DFT results

r²SCAN+rVV10 run on Ga2RuV5 [P-4m2], Fe-for-vanadium substitution (site 1 of 2), 1/20 substitution finished: substitution energy = 0.81 eV